## Sr5Ga6O14 (P21/c)
r2SCAN results
net moment: 0.00 μB/atom

## Y12Ni6Pb (Im-3)
r²SCAN+rVV10 results
remark: the magnetic order is undecided
net moment: 0.09 μB/atom

## TiCu3Zn (Cmcm)
r²SCAN+rVV10 results
net moment: 0.00 μB/atom

## indium molybdate (In2Mo3O12) (Pbcn)
HSE06 results
net moment: 0.00 μB/atom

## Ba2Sn3O8 (C2/m)
HSEsol results
net moment: 0.00 μB/atom

## ZrCuSiAs-type LaMnAsO
r2SCAN results
net moment: 0.00 μB/atom

## KDyZnO3 (Cmcm)
HSE06 results
remark: 4f moments left out
net moment: 0.00 μB/atom

## RhNb9S20 (P-1)
r²SCAN+rVV10 results
net moment: 0.00 μB/atom